DFT results

- ordered Hf₂In₀.₂₅Ga₀.₇₅C (Imm2, No. 44): r²SCAN density of states within about 0.4 eV of the Fermi level 0.281 states/eV per atom, energy of mixing from Hf2GaC and Hf2InC in the P63/mmc structure 7.046 meV/atom
- Nb6Mn3O11 (P-3m1), neutral Nb interstitial, 40-atom cell: r²SCAN (remark: not the ground state) largest shift of a host atom 0.293 Å
- BaUTe₄ (C2/m, No. 12): MACE-MPA-0 (machine-learned potential) volume 35.0 Å³/atom
- CoPt (R3m): GGA-PBEsol density of states within about 0.4 eV of the Fermi level 1.148 states/eV per atom, spin polarisation near the Fermi level -47.69 %, largest spin moment on one atom 1.931 μB; vs expt.: CoPt (CuAuI type, P4/mmm): ordered moment = 1.6 μB (for Co, atomically ordered)
- RaGaAs (112̄0) (P3m1, No. 156), film 6.5 angstroms in thickness: GGA-PBEsol ionization energy 2.97 eV
- fluorite CaF₂, Te at the Ca position (TeCa), substituted fraction x = 1/8: r²SCAN lattice constant a 5.530 Å, mean distance from the doped site to its 8 nearest neighbours 2.539 Å, change in volume per atom 5.047 %
- RhSi₂ (Cmce, No. 64), neutral Si interstitial (Siᵢ), 48-atom supercell: HSE density of states within about 0.4 eV of the Fermi level 0.212 states/eV per atom
- Pb₄SnSe₅ (100) (C2/m, No. 12), film 18.6 angstroms in thickness: HSE surface energy 0.32 J/m2
- SnZrNb₂S₈ (P2/m, No. 10), neutral Nb interstitial (Nbᵢ), 24-atom supercell: GFN1-xTB (tight binding) (remark: doubtful: it relaxed to a cell whose proportions differ from the given one's by over 8%) density of states within about 0.4 eV of the Fermi level 0.891 states/eV per atom
- CsLaPbF6 (P3), neutral H interstitial, 27-atom cell: r²SCAN calculated widest gap near the Fermi level 3.888 eV, calculated gap between filled and empty levels 0.971 eV
- ScMnGe (101̄0) (P6̄2m, No. 189), film 16.9 angstroms in thickness: SevenNet-l3i5 (machine-learned potential) surface energy 1.51 J/m2
- Ag₂Cu₃ (0001) (R3̄m, No. 166), film 10.7 angstroms in thickness: HSE density of states within about 0.2 eV of the Fermi level 0.223 states/eV per atom
- Ti₅Sn (100) (Cmmm, No. 65), film 8.0 angstroms in thickness: r²SCAN work function 3.96 eV
- ordered Hf₀.₅Ti₁.₅CrSi₂ (Amm2, No. 38): SevenNet-0 (machine-learned potential) (remark: doubtful: the cell and its end members may not have kept one structure) energy of mixing from Hf2CrSi2 and Ti2CrSi2 in the P4/mbm structure 7.713 meV/atom
- MnP-type PdSi, Mn at the Pd position (MnPd), substituted fraction x = 1/16: r²SCAN lattice constant a 5.563 Å, lattice constant b 3.403 Å, lattice constant c 6.151 Å, mean distance from the doped site to its 10 nearest neighbours 2.584 Å, change in volume per atom -1.377 %
- Zr₂TiSi₂ (100) (P4/mbm, No. 127), film 6.8 angstroms in thickness: r²SCAN mean distance to the nearest neighbour 2.583 Å, distance between the film's outermost nuclei 5.612 Å, shortest distance between two atoms 2.405 Å
- ordered Mg₀.₄Zn₀.₆Se₀.₆Te₀.₄ (Cm, No. 8), neutral Te-on-Se antisite defect (TeSe) (site 3 of 3), 30-atom supercell: r²SCAN mean outward shift of the defect site's first shell of neighbours 0.159 Å, largest shift of a host atom 0.190 Å
- YCuSTe (010) (P2₁/c, No. 14), film 3.7 angstroms in thickness: GGA-PBEsol electron affinity 2.78 eV
- HgSbP (112̄0) (P3m1, No. 156), film 3.8 angstroms in thickness: HSE electron affinity 3.89 eV
- AgHg₂AlSe₄ (100) (I4̄2m, No. 121), film 15.0 angstroms in thickness: HSE surface energy 0.28 J/m2
- GeS₂ (010) (Fdd2, No. 43), film 15.0 angstroms in thickness: MACE-MPA-0 (machine-learned potential) surface energy 0.24 J/m2
- CoCu₅Al (112̄0) (R3m, No. 160), film 3.8 angstroms in thickness: GGA-PBEsol (remark: doubtful) density of states within about 0.2 eV of the Fermi level 0.651 states/eV per atom
- Au₃Sn₂Ge₂ (C2/m, No. 12): GGA-PBEsol (remark: doubtful: it relaxed to a cell whose proportions differ from the given one's by over 8%) elastic Debye temperature 133.2 K
- HfTi₅In₆ (Immm, No. 71): HSE calculated band gap 0.00 eV
- Ga₄Al₂PAs₅ (P1, No. 1), neutral As-on-Al antisite defect (AsAl) (site 1 of 2), 24-atom supercell: r²SCAN calculated gap between filled and empty levels 0.121 eV
- ordered Hf₀.₅Ti₀.₅N (R3̄m, No. 166), O at the N position (ON), substituted fraction x = 1/14: r²SCAN density of states within about 0.4 eV of the Fermi level 0.400 states/eV per atom
- MgPb₃SnS₅ (112̄0) (R3m, No. 160), film 8.1 angstroms in thickness: r²SCAN mean distance to the nearest neighbour 2.612 Å, distance between the film's outermost nuclei 6.879 Å, shortest distance between two atoms 2.464 Å
- Mg₂SeI₂ (R3̄m, No. 166): r²SCAN+D3(BJ) calculated band gap 3.18 eV
- SiO₂ (P1, No. 1): GGA-PBEsol (remark: doubtful) hole mass (harmonic mean over directions) 4.645 m_e
- β-Al2TiO5 (Cmcm), Ni substituting for Al, 1 in 12: r²SCAN+rVV10 substitution energy 6.50 eV
- ordered Ba₀.₅Ca₀.₅ (R3̄m, No. 166), neutral N interstitial defect (Nᵢ), Ca-rich environment, 32 atoms per supercell: r²SCAN+SOC (remark: doubtful: it includes the strain energy of another functional's geometry) defect formation energy -1.96 eV
- Ca₄IrO₆ (R3̄c, No. 167): r²SCAN calculated widest gap near the Fermi level 2.805 eV, calculated gap between filled and empty levels 0.000 eV